First-principles data

* Pb3O4 [P42/mbc], -1% biaxial strain in the (100) plane: DFT (r2SCAN) electron effective mass m* 0.38 m_e
* CaSnO3 [R-3], -4.5% biaxial strain in the (0001) plane: DFT (r2SCAN) electron effective mass m* 0.41 m_e
* HgZn₂CdS₄ [No. 82]: hybrid DFT (HSE06) electron effective mass m* 0.16 m_e
* C2H3P [Cmc21], on the lattice of C2H3As: r2SCAN+D3(BJ) electron effective mass m* 1.47 m_e
* PtSrO₃ [No. 74]: DFT-PBEsol (remark: doubtful: the gap is so narrow that the bands may be inverted) electron effective mass m* 2.13 m_e
* Pt₃Ti₂ZrSi₃ [No. 156]: hybrid DFT (HSE06) (remark: doubtful: the result may have an error that comes from the set-up or the analysis) electron effective mass m* 0.72 m_e
* LiBaYICl5 [P1]: TASK electron effective mass m* 2.39 m_e
* spinel CdGa2O4 [Fd-3m], at 4 GPa: WC+SOC electron effective mass m* 0.20 m_e
* CS2 [Pnma]: MVS (remark: doubtful) electron effective mass m* 1.51 m_e
* C₄H₉N₇ [No. 11], under 2 GPa pressure: EV93 (remark: doubtful) electron effective mass m* 2.26 m_e
* CSe₂ [No. 136]: r2SCAN+D3(BJ) (remark: doubtful) electron effective mass m* 1.13 m_e
* Pb₂KRbSb₂ [No. 156]: MGGAC electron effective mass m* 0.19 m_e